Formula, Space group, Functional, Computed Eg^dir [eV]
CdPb3Se2STe, Cm, rev-vdW-DF2, 1.312